{"compound": "Cu6Pt5Pd2NiCo2", "space_group": "P1", "method": "r²SCAN", "remark": "doubtful: the run may have ended in a false, metastable or unconverged electronic or spin state", "mixing enthalpy with respect to P1 Co2Ni3Pt5Cu6 and P1 Co2Pd3Pt5Cu6 [meV atom⁻¹]": 14.15}